DFT results

According to r2SCAN, Mo₂Rh₅Pt in No. 38 has an absorption of a small sphere in water (400 to 700 nm) of 5.4 μm²/μm³ and an absorption of a small sphere in water (700 to 1350 nm) of 2.5 μm²/μm³.

At the r2SCAN level, Ba12MgAu6 in Im-3 shows a states at the Fermi level of 0.91 per eV per atom.

At the r2SCAN level, Sc₂Mg₂Ni in No. 139 shows a mean Bader basin volume (Sc) of 13.8 Å³, a mean Bader basin volume (Mg) of 23.7 Å³ and a mean Bader basin volume (Ni) of 25.6 Å³.

According to r2SCAN, RbSrZnF₆ in No. 74 has a mean Bader basin volume (Rb) of 26.6 Å³, a mean Bader basin volume (Sr) of 16.7 Å³, a mean Bader basin volume (Zn) of 7.4 Å³ and a mean Bader basin volume (F) of 15.9 Å³.